Calculations on an O atom (neighbours In at 2.18 Å (which has 5 O), In at 2.22 Å (5 O), In at 2.26 Å (6 O), In at 2.27 Å (5 O)) in a-InGaZnO₄ model prepared by cooling at 270 K/ps (non-defective cell, melt-quench realization 8, spectrum broadened by 1 eV, photon energies calibrated using the experimental ZnO peak) with r2SCAN with a full core hole (remark: such values missed their lab check; a learned potential made the glass) yield an O K-edge absorption onset at a cross section of 0.25 Mb of 531.36 eV, an E_centroid (O K-edge XAS, 528–548 eV) of 538.07 eV, an energy position of peak 1 of 2 in the O K-edge X-ray absorption near-edge structure of 533.2 eV and an O K-edge photoabsorption peak location (no. 2 of 2) of 537.3 eV.

With r2SCAN with half a core hole, we obtain for an O atom (neighbours Ga at 1.96 Å (which has 4 O), Zn at 1.97 Å (4 O), Zn at 2.14 Å (4 O), Zn at 2.14 Å (4 O); 1.78 Å from the defect) at an O vacancy (charge +2; the missing O was bonded to 1 Ga and 3 Zn; nearest metals Ga at 1.8 Å, Zn at 2.0 Å, Zn at 2.3 Å, Zn at 2.5 Å and Ga at 2.9 Å) in amorphous oxide with a metal composition of In:Ga:Zn = 1:1:4 (convolved with a 1 eV broadening function, energies calibrated on the observed peak of ZnO) (remark: such values missed their lab check; a learned potential made the glass) an O K-edge absorption onset at a cross section of 0.25 Mb of 531.81 eV, an E_centroid (O K-edge XAS, 528–548 eV) of 538.55 eV, an energy position of peak 1 of 3 in the O K-edge X-ray absorption near-edge structure of 534.7 eV, an O K-edge photoabsorption peak location (no. 2 of 3) of 537.2 eV and an E_peak (O K-edge absorption, peak 3 of 3) of 539.6 eV.

With LAK with a full core hole on r2SCAN geometries, we obtain for an O atom (of a hydroxyl; neighbours Ga at 1.90 Å (which has 4 O), In at 2.27 Å (6 O), In at 2.35 Å (6 O); H at 0.972 Å; 0.97 Å from the defect) at interstitial H (charge +1; as a hydroxyl; nearest metals Ga at 2.3 Å, In at 2.6 Å, Ga at 2.7 Å, In at 2.9 Å and In at 2.9 Å) in amorphous In-Ga oxide (In:Ga = 1:5) (1 eV broadening, energy scale calibrated to ZnO's measured peak) (remark: such values missed their lab check; a learned potential made the glass) an O K-edge absorption onset at a cross section of 0.25 Mb of 534.05 eV, an E_centroid (O K-edge XAS, 528–548 eV) of 539.57 eV, an energy position of peak 1 of 3 in the O K-edge X-ray absorption near-edge structure of 535.6 eV, an O K-edge photoabsorption peak location (no. 2 of 3) of 541.3 eV and an E_peak (O K-edge absorption, peak 3 of 3) of 546.0 eV.

With LAK with a full core hole on r2SCAN geometries, we obtain for an O atom (neighbours Zn at 2.02 Å (which has 5 O), In at 2.10 Å (5 O), In at 2.23 Å (6 O)) in amorphous oxide with a metal composition of In:Ga:Zn = 2:1:3 (non-defective cell, melt-quench realization 4, spectrum broadened by 1 eV, photon energies calibrated using the experimental ZnO peak) (remark: such values missed their lab check; a learned potential made the glass) an O K-edge absorption onset at a cross section of 0.25 Mb of 531.05 eV, an E_centroid (O K-edge XAS, 528–548 eV) of 538.02 eV, an energy position of peak 1 of 3 in the O K-edge X-ray absorption near-edge structure of 532.5 eV, an O K-edge photoabsorption peak location (no. 2 of 3) of 536.5 eV and an E_peak (O K-edge absorption, peak 3 of 3) of 539.0 eV.